{"formula": "NiCu2Sn4(0 1 0) slab", "sg": "C2/m, #12", "case": "slab thickness = 10.3 Å", "xc": "LDA", "work function Φ [eV]": 4.6}